DFT results

We ran r²SCAN on an In atom (bonded to 5 O; to 6 O without the defect; 2.38 Å from the defect) at an O vacancy (charge +2; the missing O was bonded to 2 In and 1 Zn; nearest metals In at 2.2 Å, In at 2.4 Å, Zn at 2.6 Å, Zn at 3.7 Å and Zn at 3.7 Å) in InGaZnO4 (amorphous, low density, 5.53 g/cm³) (remark: not checked against measurements; a learned potential made the glass; without the cell's charged background, about 0.2 eV higher per unit of positive charge; with the core hole its sign may differ) and found that its initial-state In 1s core-level shift (CLS) from the mean In binding energy in the defect-free film is 0.49 eV and its initial-state In 1s core-level shift (CLS) from the same atom's binding energy in the pristine structure is 0.63 eV.